* K5AgO2Te [P4/mmm]: PBEsol static dielectric constant κ 7
* BeCdO2 [I-42d], at 12 GPa: r2SCAN static dielectric constant κ 11
* Ba3Hf2O7 [I4/mmm], -1.5% biaxial strain in the (100) plane: r2SCAN static dielectric constant κ 29
* Cs₂Sr₂PBi [P4mm]: r2SCAN+D3(BJ) static dielectric constant κ 13
* 10H-zinc monosulfide, -0.8% (0001) biaxial strain: PBEsol static dielectric constant κ 9; vs expt.: unstrained ZnS (phase not stated): static permittivity = 8.6
* Na₂Al₂SSe₃ [C2], lattice fixed to that of Ag₂Al₂SSe₃: r2SCAN static dielectric constant κ 6
* CaV₂O₆ (calcium metavanadate) [C2/m], uniaxial strain ∥ [001]: +0.5%: PBEsol static dielectric constant κ 11; vs expt.: unstrained CaV2O6 (C2/m): static permittivity = 10.2 (ceramic, microwave frequency)
* Al₅N₂As₃ [I4̄m2]: r2SCAN+D3(BJ)-ATM static dielectric constant κ 12
* ZnGePAs [Cc]: PBEsol (remark: doubtful) static dielectric constant κ 16
* CsK₄CuO₂Se [P4/mmm], uniaxial strain ∥ [001]: -1.5%: r2SCAN static dielectric constant κ 8
* Mg2AgGaSe4 [I-42m], +2.25% shear strain between [100] and [001]: r2SCAN static dielectric constant κ 8
* post-perovskite calcium metastannate, uniaxial strain ∥ [100]: +1%: r2SCAN static dielectric constant κ 13; vs expt.: unstrained CaSnO3 (Pnma): static permittivity = 14 (ceramic)
* Cs₃F₂Br [P3̄m1]: PBEsol static dielectric constant κ 9
* Cs₂KRbCa₄Sb₄ [I4mm], uniaxial strain ∥ [100]: -1.5%: r2SCAN static dielectric constant κ 11
* AlIn₃S₆ [Cm]: PBEsol static dielectric constant κ 8
* Be4SO3 [Amm2], -2% biaxial strain in the (001) plane: r2SCAN static dielectric constant κ 9